Formula, Symmetry, Case, Method, Remark, Result
Sb2Te3, -, "recoiling Sb atom, tetradymite structure, bonded to 6 Te, 140-atom cell at 0 K, at r2SCAN+rVV10's lattice, kicked about 3° off [10-10], 42° from pointing at a bonded neighbour, on a line that passes 2.1 Å from the Te atom 2.4 Å ahead, one trajectory after a recoil of 9.95 eV", r²SCAN molecular dynamics, -, potential energy over the perfect crystal's (at 77.86 fs) 3.89 eV; potential energy over the perfect crystal's (at 119.68 fs) 5.53 eV; potential energy over the perfect crystal's (at 170.38 fs) 5.94 eV; potential energy over the perfect crystal's (at 260.38 fs) 7.30 eV; potential energy over the perfect crystal's (at 387.88 fs) 5.75 eV; potential energy over the perfect crystal's (at 575.38 fs) 5.74 eV
"CoCp(CO)2 adsorbed on fluorinated rutile SnO2(110), with 4.7 terminal F and 4.7 bridging F per nm²", -, "coverage 0.78 per nm², intact", r²SCAN+rVV10, "the gap nearly closes, so it's sensitive to the cell and method", nonlocal dispersion term of the adsorption energy -0.42 eV
4H-silicon carbide, -, "pair made of interstitial F and a F atom occupying a C lattice site, on the quasi-cubic site of C, net spin 0 μB at charge +2 and 1 μB at charge +1", DFT (r2SCAN), -, mass-weighted displacement ΔQ between the charge states (+2/+1) 0.48 amu^½ Å; largest displacement of an atom between the charge states (+2/+1) 0.03 Å
ferroelectric lithium tantalate, "R3c, #161", Re atom occupying a Ta lattice site, hybrid DFT (HSE06), -, zero phonon line (hole capture at charge +1) 2.85 eV; relaxation energy (hole capture at charge +1) 1.04 eV; mean phonon energy (hole capture at charge +1) 88 meV; lower bound on the Huang Rhys factor (hole capture at charge +1) 11.9; classical barrier to nonradiative capture (hole capture at charge +1) 0.79 eV; emission peak if radiative (hole capture at charge +1) 1.81 eV
unmodified aluminum (111), -, "ordered monolayer of the phosphonic acid C12H27O3P (R-PO(OH)2 → RPO3H* + ½ H2, R = dodecyl), 4.15 molecules per nm², 2 per cell", optB88-vdW on rev-vdW-DF2 geometries, not checked against measurements; noisy by about 0.05 eV, work function of the uncoated surface 4.21 eV
a-InGaZnO (In:Ga:Zn = 3:1:1), -, "O atom (bonded to 3 In and 1 Zn at 2.10 to 2.23 Å), defect-free, quenched sample 8", LAK on r²SCAN geometries, such values missed their lab check; a learned potential made the glass, quadrupole coupling C_Q of ¹⁷O -2.39 MHz
amorphous GeSe2, -, "reaction Ge-Se + HCl → Ge-Cl + H-Se of one molecule with one Ge-Se bond, at one 2.5 Å bond picked for a low transition state, with the attacked Ge bonded to 3 Se, and the leaving Se to 2 Ge at an angle of 93° to the bond", transition-state theory on r²SCAN+rVV10, not checked against measurements; a learned potential made the glass; no tunnelling or back reaction, "log10 of the prefactor in s⁻¹ (including the zero-point term, 900 °C) 11.4"
O vacancy in amorphous In2O3 (in cells of 150 atoms), -, "mean over 7 sites with 4 In around the O site, Fermi level at the conduction band minimum, against ½O2", hybrid DFT (HSE06), "a learned potential made the glass; not checked against measurements; some of its traps are shallow in r2SCAN, and may ionise in a larger cell", formation energy (charge 0) 3.34 eV
monoclinic zirconia, -, "Ca atom occupying a Zr lattice site, charge -1, spin 1/2, about C1 symmetry, nucleus: O with 3 Zr at 2.04 to 2.18 Å, 2.75 Å from the atom with the most spin", r²SCAN on HSE06 geometries, this charge is never the stable one; in a test radical the isotropic part was over 25% off the all-electron value, isotropic ¹⁷O hyperfine coupling a -12.7 MHz; axial ¹⁷O hyperfine coupling b (A∥ = a + 2b) -11.9 MHz
unmodified iridium (111), -, "ordered monolayer of the phosphonic acid C6H7O3P (R-PO(OH)2 → RPO3* + H2, R = phenyl), 3.93 molecules per nm², 2 per cell", BEEF-vdW on rev-vdW-DF2 geometries, not checked against measurements; a thicker slab probably binds a little more strongly, "reaction energy per molecule (from the uncoated surface and the gas, negative if favourable) -0.68 eV"
AbC BcA stacking configuration of the parallel MgBr2-on-HfSe2 bilayer, -, "sites lettered from the bottom, anions in capitals, strained to a common lattice", HSE06 on r²SCAN+rVV10 geometries, not checked against measurements, valence band maximum relative to the vacuum above (at Γ) -6.114 eV; share of the valence band maximum on layer 1 from the bottom 100 %; share of the valence band maximum on layer 2 from the bottom 0.00 %; conduction band minimum relative to the vacuum above (at M) -4.737 eV; share of the conduction band minimum on layer 1 from the bottom 100 %; share of the conduction band minimum on layer 2 from the bottom 0.00 %
TiN(111) with NH adsorbed at 100% of the lattice positions that the next N atoms would occupy, -, "C atom (bonded to 3 H and O; one of 4 alike) of intact adsorbed Hf(OMe)4, coverage 1.08 per nm²", r²SCAN ΔSCF on r²SCAN+rVV10 geometries, not checked against measurements; an idealized termination, "initial-state part of the C 1s shift (relative to C bonded to 3 H and O in gaseous Hf(OMe)4, after adding the adsorbate-free surface's work function) -1.95 eV"